a-SiO2 with 4.1 surface OH sites per nm², band of the Si-O stretch of O bonded to Hf and Si (mixed with the symmetric Hf-O stretch of O bonded to Hf and Si; the higher in wavenumber of 2 such; one mode per cell) at the reacting site after the step O-H* + O-HfI3* → (O)2HfI2* + HI (earlier: HfI4 binds at O-H and loses I as HI), cell area 1.5 nm² / r2SCAN+rVV10 (remark: such values missed their lab check in r2SCAN+rVV10; one small patch, and a learned potential made the glass; the product may have lower forms) / harmonic frequency ω: 1067 1/cm / harmonic band position after H → D exchange: 1064 1/cm